DFT results

compound & symmetry & system & functional & result \\
\hline
WCo₅Pt₆ & Cmmm & - & r²SCAN & total spin magnetization with SOC 3.03 μB per formula unit \\
ZrVSn & I4/mmm & - & r²SCAN & avg. Bader vol. (Zr) 17.0 Å³; avg. Bader vol. (V) 15.0 Å³; avg. Bader vol. (Sn) 28.7 Å³ \\
La₄SnSbSe₂ & P2/m & - & r2SCAN+rVV10 & density of states at the Fermi level 0.31 per eV per atom \\
CsEuVS4 & P21/m & 151Eu Mössbauer spectrum & r2SCAN+rVV10 & chemical isomer shift of europium with respect to EuF₃ -9.9 mm/s; quadrupole coupling eQV_zz at the Eu site 10.52 mm/s; zz component of the Eu electric-field-gradient tensor in its principal axis system 8.37 ×10²¹ V/m²; Eu-site field-gradient asymmetry parameter 0.71 \\
ScHf₅N₃ & C2/m & - & r²SCAN & shear modulus 95.0 GPa; Young's modulus 244 GPa; Poisson's ratio 0.29; ρ 11.8 g cm⁻³; hydrostatic bulk modulus 190 GPa; A_U 2.4 \\
Cs₂OsO₅ & Fmm2 & - & r2SCAN+rVV10 & electron effective mass along c 3.4 m_0; electron effective mass along [100] 5.6 m_0; electron effective mass m_e* along the b direction 8.3 m_0 \\
Rb₃AgNp₂S₆ & C2/m & - & r2SCAN+rVV10 & electron DOS effective mass 12 m_0; effective density of states in the conduction band at 300 K 1.1e+21 cm⁻³; energy distance to the next-lowest conduction band with the same spin orientation 0.02 eV; hole mass 7.4 m_0; valence-band density-of-states effective mass 8.5 m_0; effective valence band density of states (300 K) 6.3e+20 cm⁻³ \\
ScMg₂In₃ & P-1 & - & r²SCAN & Sc 3d orbital occupancy per atom 2.0; E_F-referenced center of mass of the occupied Sc 3d partial DOS -1.40 eV; In 5s orbital occupancy per atom 1.3; E_F-referenced center of mass of the occupied In 5s partial DOS -5.51 eV; In 5p orbital occupancy per atom 2.6; E_F-referenced center of mass of the occupied In 5p partial DOS -2.97 eV \\
C₁₆H₁₈Cs₂N₄O₁₂V₂ & P-1 & - & r2SCAN+rVV10 & in-plane conduction-band effective mass 0.82 m_0; electron DOS effective mass 2.2 m_0; effective density of states in the conduction band at 300 K 8e+19 cm⁻³; energy offset of the second conduction band from the first 0.80 eV; hole mass 3.1 m_0; hole effective mass parallel to the layers 2.7 m_0 \\
La5Zn3 & P4/mmm & - & r²SCAN & magnetization 0.072 T; spin polarisation P(E_F) 22 % \\
FeRh₂Cu & Fm-3m & - & r²SCAN & heat of formation -0.09 eV per atom \\
Cu₂AuGa₂ & C2/m & - & r²SCAN & DOS at the Fermi level (SOC included) 0.29 per eV per atom \\